| Compound | System | Functional | Remark | Gibbs energy of reaction at 700 K and 1 bar [kJ/mol] |
|---|---|---|---|---|
| the gas-phase reaction Cu(hfac)(CNMe) → Cu(hfac) + CNMe | CNMe: methyl isocyanide, hfac: hexafluoroacetylacetonato | ωB97M-V//PBE0-D3(BJ) | this method missed its lab check | 72 |